Compound	Space group	Theory	min. optical phonon freq. at Γ (imag. as negative) [1/cm]
LuPtP	P-6m2	r2SCAN	48.23